DFT results

formula & symmetry & method & remark & mixing enthalpy with respect to Fmm2 In$_8$Sb$_7$As and Fmm2 Al$_8$Sb$_7$As [meV atom⁻¹] \\
\hline
ordered Al$_{0.5}$In$_{0.5}$Sb$_{0.875}$As$_{0.125}$ & Fmm2 & LAK & doubtful: it includes the strain energy of another functional's geometry & 15.30 \\